Calculated properties

* wurtzite AlN in P63mc, Os on Al's site, charge +2, spin 1/2, about Cs symmetry, nucleus: Al with 4 N at 1.87 to 1.95 Å, 3.25 Å from the atom with the most spin, mean of 2 alike: DD-PBE0 on HSE06 geometries quadrupole coupling constant C$_Q$(²⁷Al) 5.53 MHz, spin density integrated over the atom's Voronoi cell 0.006 electrons